First-principles data

An O atom (bonded to 1 In, 1 Ga and 2 Zn at 1.88 to 2.17 Å) in InGaZnO4 (amorphous, low density, 5.53 g/cm³) (pristine, quenched model 6) was studied in HSE06 on r²SCAN geometries (remark: such values missed their lab check; a learned potential made the glass), where its ¹⁷O quadrupole coupling constant (C_Q) equals 1.54 MHz.